Computed values

Formula; Symmetry; System; Theory; Remark; Result
bare α-Al2O3(0001); -; "C atom (in C2F3O2; bonded to 3 F and C) of reacted CF3COOH (split into C2F3O2 (on Al) and H (on O)), coverage 0.73 per nm²"; PBEsol ΔSCF on r2SCAN+rVV10 geometries; "not checked against measurements; other products may be lower; less sure, as electrons probably drifted into a level that the hole pulls down"; C 1s CLS vs. the C site with 3 F and one C as bonded neighbors in gas-phase CF3COOH -1.16 eV
amorphous SiO2 surface with Si-CH3 species at an areal density of 4.1 nm⁻²; -; "C atom (in C3H6O2; bonded to 2 O and C, and to C of the surface) of reacted EtCOOH (turned into C4H9O2 (with CH3 from the slab, on Si)), 0.69 nm⁻² coverage"; r2SCAN ΔSCF on r2SCAN+rVV10 geometries; "its lab check passed, but had no case like this; one small patch, and a learned potential made the glass; other products may be lower"; C 1s XPS peak position on a binding-energy scale zeroed at the adsorbate-free surface's vacuum level and calibrated with one measured line 293.07 eV
substitutional fluorine impurity (F_O) in an amorphous oxide of In and Ga in the atomic ratio 1:1; -; on a fourfold O site with Ga (1.98, 2.04 Å) and In (2.16, 2.54 Å) neighbors in the pristine host, Fermi energy at the conduction band edge, with respect to ½F2 and ½O2; HSE06 (relaxed in HSE06); "a learned potential made the glass; not checked against measurements; one site in one model"; "E_form, charge state +1 -0.72 eV; E_form, charge state -1 0.75 eV"
hydroxylated (-111) surface of monoclinic HfO2, bearing 2.3 terminal and 2.3 bridging OH groups per square nanometre; -; reaction O-H* + Hf(OiPr)4 → O-Hf(OiPr)3* + iPrOH (first ligand exchange), 1.31 nm² supercell; r2SCAN+rVV10; not checked against measurements; "E_ads of the unreacted molecule (negative = bound) -4.14 eV; overall reaction energy, from separated reactants to separated products -3.26 eV; reaction energy ΔE, separated reactants → adsorbed products (before desorption) -3.58 eV; product desorption energy 0.32 eV"
a-InGaZnO4 at a low density of 4.75 g/cm³; -; "In atom (bonded to 5 O; 3.46 Å from the defect) at an O vacancy holding one H (charge +1; as H on metal; the missing O was bonded to 2 In and 1 Ga; nearest metals Ga at 1.8 Å, In at 2.3 Å, In at 2.7 Å, Zn at 3.2 Å and In at 3.5 Å)"; DFT-r2SCAN; "such values missed their lab check, which had only other elements; a learned potential made the glass"; "C_Q(¹¹⁵In) -127 MHz; quadrupolar asymmetry parameter ηQ 0.69"
monoclinic (P21/c) ZrO2 where Al and Si occupy 12.5% and 6.25% of the cation sites and compensating vacancies occupy 3.12% of the O sites; -; zero stress, one Zr26Al4Si2O62 special quasirandom structure (SQS); DFT-PBEsol; "not checked against measurements; the polar phase is strongly distorted"; energy relative to the polar o-phase (Pca2_1) -96.4 meV per formula unit
CH2CHCHO* dissociation to CH2CHCO* + H* at the (111) surface of rhodium; -; -; r2SCAN+rVV10//rev-vdW-DF2; "the same calculation in rev-vdW-DF2 missed its lab check; the slab's lower magnetic state isn't used"; "forward activation barrier from the adsorbed reactant 0.30 eV; ETS − E(gas-phase reactant) -2.26 eV"
perovskite phase of NdAlO3; -; equilibrium R-3c lattice, pseudocubic axes a, b, c from shortest to longest; PBEsol on r2SCAN+rVV10 geometries; "not checked against measurements; functionals give different space groups"; "⟨Z*aa⟩ of Nd 4.24 e; ⟨Z*bb⟩ of Nd 4.25 e; average dynamical effective charge of neodymium in the c direction 4.25 e; ⟨Z*aa⟩ of Al 2.92 e; ⟨Z*bb⟩ of Al 2.92 e; average dynamical effective charge of aluminum in the c direction 2.92 e"
amorphous Ga-Zn oxide (Ga:Zn = 1:2); -; "Ga atom (bonded to 4 O; 3.66 Å from the defect) at an O vacancy holding one H (charge +1; as H on metal; the missing O was bonded to 2 Ga and 2 Zn; nearest metals Ga at 1.7 Å, Zn at 2.5 Å, Zn at 2.7 Å, Zn at 3.4 Å and Ga at 3.6 Å)"; HSE06 on r2SCAN geometries; "such values missed their lab check; a learned potential made the glass; includes a lasting rearrangement of the glass"; quadrupole interaction constant C_Q of the ⁷¹Ga nucleus 30.9 MHz
gaseous Co(OAc)2; -; name: bis(acetato)cobalt; binary-encounter-Bethe (BEB) theory on Hartree-Fock orbitals with an ωB97M-V threshold; "not checked against measurements; its ionization threshold is unsure; Hartree-Fock's electronic state may differ from DFT's"; "Maxwellian electron-impact ionization rate coefficient at Te = 2 eV 1.9e-16 m³/s; Maxwellian electron-impact ionization rate coefficient at Te = 3 eV 1.8e-15 m³/s; Maxwellian electron-impact ionization rate coefficient at Te = 5 eV 1.4e-14 m³/s; Maxwellian electron-impact ionization rate coefficient at Te = 10 eV 8.6e-14 m³/s"
zinc(II) oxide (ZnO); -; S_O defect, isotropic average, with 1e20 neutral defects per cm³; HSE06 (partly with r2SCAN force constants) + T-matrix and Boltzmann transport; the same calculation in r2SCAN missed its lab check; "κ_lat(200 K) 70.3 W/(m·K); κ_lat(400 K) 31.7 W/(m·K); κ_lat(600 K) 19.8 W/(m·K)"
cubic yttrium(III) oxide; No. 206; N_O-F_O complex, most stable configuration of each charge state; DFT-HSE06; not checked against measurements; "relaxation volume (charge state +1, electron reservoir at the VBM) 4.2 Å³; charge-state +1 relaxation volume, Fermi level pinned to the conduction band edge 8.8 Å³"
step in which adsorbed CHCHC(C)O and adsorbed O react to give adsorbed CCHC(C)O and adsorbed OH on Ru(10-15); -; -; r2SCAN+rVV10//rev-vdW-DF2; not checked against measurements; ΔE_rxn (species adsorbed separately) 0.02 eV
second transition state in the aqueous cleavage of the Si-N bond of Si(NH2)2(OH)-NHSiH3 (a cluster model of silicon nitride) by H2O2 (keeping its O-O bond); -; "3 further explicit waters, etchant at 1 mol/L, associative path; at this point: H transfer"; B3LYP-D4/C-PCM; -; "Si-N bond distance (bond to the leaving group) 1.881 Å; imaginary frequency magnitude 982 cm^-1"
otherwise H-covered Si(001)-2×1 with unrebonded SB steps; -; "reaction SiCl2(g) → SiCl2* (addition to dangling bonds; the Si atom bridges the two sites) at two neighbouring atoms of a step's edge (bare Si and bare Si), 4.73 nm² cell"; r2SCAN+rVV10; -; "newly formed Si–Si bond length in the product (shorter of two) 2.46 Å; d_Si–Si in the final state (FS), longer of two bonds formed 2.46 Å"
hydrogen–iodine neutral-atom pair in isolation; -; lowest electronic state found, head-on collision, vs. center-of-mass energy; scalar-relativistic MP2; not checked against measurements; "minimum interatomic separation R_min in a collision at 1000 eV 0.2083 Å; minimum interatomic separation R_min in a collision at 3000 eV 0.1112 Å"
gas-phase reaction WCl5 + Si(OH)(NH2)3 → W(OSi(NH2)3)Cl4 + HCl; -; "second reactant: a molecular model of a silanol on nitride; surface modeled: silicon nitride"; ωB97M-V//ωB97X-D3(BJ); "not checked against measurements; strong spin-orbit coupling is left out"; "ΔH of reaction at 298 K -71.6 kJ/mol; ΔG_rxn (100 °C, 1 bar) -64.6 kJ/mol; ΔG_rxn (200 °C, 1 bar) -61.8 kJ/mol; ΔG_rxn (300 °C, 1 bar) -59.0 kJ/mol; ΔG_rxn (400 °C, 1 bar) -56.0 kJ/mol"
reaction PhEt* + O* → cyclo[C(CHCH3)CHCHCHCHCH]* + OH* on Mo(110); -; PhEt: ethylbenzene; rev-vdW-DF2; -; "C-H separation at the saddle point for the dissociating bond 1.48 Å; forming H-O bond distance at the TS 1.20 Å; transition-state imaginary-mode wavenumber with immobile slab atoms, sign dropped 1221 cm^-1; net Bader charge of the adsorbate at the transition state -1.88 e; E_ZPE(TS) − E_ZPE(IS) -0.13 eV"
magnesia (MgO); No. 225; cleavage fracture on (311) planes, cleaved between atomic layers 0.63 Å apart, one surface O-terminated and the other Mg-terminated; DFT-r2SCAN; -; "areal density of broken bonds 34.3 per nm²; longitudinal modulus along the plane normal 349 GPa"
gas-phase dissociation ZrCl3(OtBu) → ZrCl2(OtBu) + Cl; -; -; ωB97M-V//ωB97X-D3(BJ); not checked against measurements; energy required to break the bond at T = 0 K 5.00 eV
gaseous Mo(Me-amd)⁺; -; quintet, cation of: (N,N'-dimethylacetamidinato)molybdenum; ωB97X-D3(BJ); -; "Mo–N distance (center to ligand) 2.040 Å; angle subtended at Mo by two N atoms 65 degrees"
amorphous TiO2 with 4.1 OH per nm², carrying the product of O-H* + MoF6 → O-MoF5* + HF (with that O pulled off the surface in the product's settled form); -; reaction MoOF5* + H2 → MoHF5(OH)*, 1.46 nm² periodic slab, gas held at 10 Pa; transition-state theory on optB88-vdW//r2SCAN+rVV10; "not checked against measurements; one patch of a glass that a learned potential made; the precursor's own reaction is doubtful; the product can fall back, so it assumes a further step that takes 1 s; the reference surface relaxed to a lower form; with estimated vibrations"; "log10 of the site-normalised net rate (s⁻¹) at 150 °C, parallel reactions not considered -24.4; log10 of the site-normalised net rate (s⁻¹) at 250 °C, parallel reactions not considered -21.8; log10 of the site-normalised net rate (s⁻¹) at 350 °C, parallel reactions not considered -20.1; log10 of the site-normalised net rate (s⁻¹) at 450 °C, parallel reactions not considered -18.9"
S in place of one Ir atom 2.2 Å below the Ir(111) surface; -; -; RPBE on rescaled rev-vdW-DF2 geometries; the same calculation in rev-vdW-DF2 missed its lab check on pure metals; "incorporation energy of S in place of Ir (vs. gaseous H2S less H2 for S, crystalline Ir for the removed atom) 2.23 eV; segregation energy E_seg with respect to the same type of site at a depth of 4.4 Å (negative if this site is favoured) -0.61 eV"
GaAs; F-43m; interstitial Li at the extrinsic stacking fault on (111), charge +1, relative to its lowest site in the bulk on the polar fault's lower-energy side; PBEsol on rescaled r2SCAN geometries (VASP); "not checked against measurements; uncertain by about 0.005 eV from the potential step across the fault"; site energy at 0.4 Å from the fault center toward the cation face, next to 4 As -0.022 eV
AlCl3 adsorbed on 4H-SiC(0001) with monolayer OH termination of the top Si atoms; -; molecularly adsorbed at 1.02 per nm²; RPBE-D3//r2SCAN+rVV10; "not checked against measurements; an idealized termination"; adsorption energy referenced to half a gas-phase Al2Cl6 molecule -0.68 eV
gaseous CH3OO; -; name: methylperoxyl radical; binary-encounter-Bethe (BEB) theory on Hartree-Fock orbitals with an ωB97M-V threshold; not checked against measurements; "total cross section for ionization by electron impact at 100 eV 5.36 Å²; total cross section for ionization by electron impact at 200 eV 4.63 Å²; total cross section for ionization by electron impact at 500 eV 2.90 Å²; total cross section for ionization by electron impact at 1000 eV 1.81 Å²"
Ge(100)-(2×1), with one OH and one H on each dimer, and every OH on the same side of the row; -; "Si atom (in C3H9Si; bonded to 3 C, and to O of the surface) of reacted SiMe3Cl (split into C3H9Si (on O) and Cl (with no bond to the surface)), coverage 0.78 per nm²"; r2SCAN+rVV10; other products may be lower; "r(Si-C) 1.85 Å; bond length between adsorbate Si and surface O 1.73 Å; height above the topmost non-hydrogen atom of the adsorbate-free surface 1.4 Å"
a-InZnO (In:Zn = 1:3); -; "O atom (bonded to 3 In and 1 Zn; 3.58 Å from the defect) at an O vacancy holding two H (charge 0; as two H on metals; the missing O was bonded to 1 In and 3 Zn; nearest metals Zn at 2.1 Å, Zn at 2.1 Å, Zn at 2.3 Å, In at 2.3 Å and Zn at 3.2 Å)"; LAK on r2SCAN geometries; "such values missed their lab check; a learned potential made the glass"; oxygen-17 quadrupolar coupling C_Q 3.18 MHz
H_i defect in amorphous Ga-Zn oxide, cation ratio Ga:Zn = 1:1; -; -1 charge state, OH with O bonded to Ga (1.85 Å) and Zn×2 (2.03/2.47 Å), d(H···O) = 1.91 Å to the next O; DFT-r2SCAN; "a learned potential made the glass; this method's wavenumbers just missed their lab check"; "ω(O-H), harmonic stretch 3432 cm^-1; interatomic distance of the O–H bond 0.977 Å; Bader charge on H 0.60 e"
the aqueous cleavage of the Si-O bond of Si(OH)3-OH by NH3; -; 3 further explicit waters, etchant at 1 mol/L, associative path; ωB97M-V/SMD//B3LYP-D4; this method missed its lab check; "electronic part (gas phase) of the Gibbs activation barrier at 25 °C 8.7 kJ/mol; implicit solvation term in ΔG‡ (25 °C) 21.8 kJ/mol; zero-point energy contribution to the Gibbs free energy of activation at 25 °C 18.3 kJ/mol; finite-temperature enthalpy correction to the Gibbs free energy barrier (without ZPVE) at 25 °C -8.5 kJ/mol; −TΔS‡ at 25 °C 70.1 kJ/mol"